{"compound": "Ag2CdSnS4", "space_group": "I-42m", "method": "r2SCAN+D3(BJ)", "calculated widest DOS gap near the Fermi level E_F [eV]": 0.662, "calculated HOMO-LUMO gap [eV]": 0.662}
{"compound": "ZnTi4GeC2", "space_group": "P-6m2", "system": "(11-20)-oriented surface, 6.1 Å thick film", "method": "r2SCAN", "E_vac − E_F [eV]": 3.40}
{"compound": "Lu2Si2O7", "space_group": "P41212", "system": "neutral missing O atom (site 2 of 4), 44-atom supercell, elemental reference states", "method": "PBEsol+D3", "remark": "doubtful: it includes the strain energy of another functional's geometry", "E_form [eV]": 6.34}
{"compound": "Cr3Ge", "space_group": "Pm-3n", "method": "LDA", "density of states within about 0.4 eV of the Fermi energy [states/eV per atom]": 0.744}